Simulation summary

Mg3VRh4 (P4/mmm), (110) slab, film 10.8 angstroms in thickness
functional: LDA
calculated band gap: 0.00 eV

Zr2NiS4 (Cm)
functional: HSE06
calculated band gap: 0.80 eV

MnFe (P-6m2)
functional: HSE12s
calculated band gap: 0.00 eV

ScPtAg (P4/nmm)
functional: HSEsol+SOC
calculated band gap: 0.00 eV

RbLuO2 (P63/mmc)
functional: r2SCAN+D3(BJ)
calculated band gap: 4.03 eV

Cr2TeO6 (P42/mnm), (001) surface, 4.6 Å film
functional: PBEsol+DMFT
calculated band gap: 1.55 eV

Fe2Sb2SeS (P-1)
functional: HSE06
calculated band gap: 1.18 eV

Hf2NbGa, thin film exposing the (110) face, ≈7 Å thick, Ga → Zn substitution at the outermost Ga sites
functional: HSE06
calculated band gap: 0.00 eV